Computed values

r2SCAN+rVV10 gives bis(ethylcyclopentadienyl)ruthenium adsorbed on a full inhibitor layer of 1,2,4-triazole (bound by triazole + OH* → C2H2N3* + H2O; 3.4 per nm²), less one molecule per cell, on a-SiO2 with a surface OH coverage of 4.1 per nm² (slab cell with a surface area of 1.45 nm²) (remark: one patch of a glass that a learned potential made; the slab has a lower form) a d_min(H_molecule–O_surface) of 2.33 Å, a Δz of the precursor's Ru from the undisturbed layer's top heavy atom, positive above it of 1.0 Å and a Bader net charge of the adsorbate of 0.02 e.
r2SCAN+rVV10 predicts that H2 adsorbed on amorphous TiO2 with 4.1 OH nm⁻² after the reaction O-H* + MoO2Cl2 → O-MoO2Cl* + HCl (slab cell with a surface area of 1.46 nm²) (remark: one patch of a glass that a learned potential made; the precursor's own reaction is doubtful) has a d_min(H_molecule–O_surface) of 2.76 Å and a Bader net charge of the adsorbate of 0.00 e.
r2SCAN+rVV10 gives bis(cyclopentadienyl)dimethylhafnium adsorbed on a full inhibitor layer of trimethoxy(propyl)silane (bound by Si(nPr)(OMe)3 + H* → SiC5H13O2* + CH4O; 2.5 per nm²), less one molecule per cell, on a-HfO2 with a surface OH coverage of 6.7 per nm² (slab cell with a surface area of 1.19 nm²) (remark: one patch of a glass that a learned potential made) a d_min(H_molecule–O_surface) of 2.30 Å, a Δz of the precursor's Hf from the undisturbed layer's top heavy atom, positive above it of 0.6 Å and a Bader net charge of the adsorbate of 0.00 e.
r2SCAN+rVV10 gives acetic acid adsorbed on TiN(111), with a full layer of O in the places of the next N, and H on one O in three (0.93 nm² cell) a d_min(H_molecule–O_surface) of 1.59 Å, a d_min(O_molecule–H_surface) of 1.67 Å, a maximum adsorption-induced O–H bond stretching in the molecule of 4 % and a Bader net charge of the adsorbate of -0.01 e.
r2SCAN+rVV10 gives H2O adsorbed on a full inhibitor layer of butylphosphonic acid (bound by BuPO3H2 + OH* → PC4H10O3* + H2O; 5.4 per nm²) on amorphous Al2O3 with 7.2 OH per nm² (1.11 nm² cell) (remark: one patch of a glass that a learned potential made; the reference surface relaxed to a lower form; the slab has a lower form) a d_min(H_molecule–O_surface) of 1.79 Å and a Bader net charge of the adsorbate of -0.01 e.
r2SCAN+rVV10 predicts that tricarbonyl(trimethylenemethane)ruthenium adsorbed on a full inhibitor layer of acetic acid (bound by AcOH + OH* → C2H3O2* + H2O; 4.1 per nm²), less one molecule per cell, on a-MoO3 with 4.1 OH/nm² (Mo native oxide model) (slab cell with a surface area of 1.46 nm²) (remark: a structure isn't fully relaxed; one patch of a glass that a learned potential made; the reference layer relaxed to a lower form) has a d_min(H_molecule–O_surface) of 2.37 Å, a Δz of the precursor's Ru from the undisturbed layer's top heavy atom, positive above it of 1.2 Å and a Bader net charge of the adsorbate of 0.02 e.